First-principles data

Calculations on the reaction Ir(cyclo[C(CHCH3)CHCHCHCH])* → Ir* + cyclo[C(CHCH3)CHCHCHCH]* on Si-terminated IrSi(011) (axes b < a < c) with rev-vdW-DF2 (remark: this method puts whole depositions too far uphill) yield a surface reaction energy ΔE, each adsorbate in its own cell of 1.52 eV.
With r2SCAN+rVV10, we obtain for the reaction HfCp(NMe2)3 → C11H22HfN3* + H* (by C-H scission; HfCp(NMe2)3 = (cyclopentadienyl)tris(dimethylamido)hafnium) at a full inhibitor layer of HCOOH (bound by HCOOH → CHO2* + ½ H2; 7.4 per nm²), less one molecule per cell, on W(110) (clean surface) (A = 1.48 nm² per cell) (remark: not checked against measurements; a product has no bond to the surface, and might desorb) a reaction energy before product desorption, relative to the separated reactants of -0.24 eV.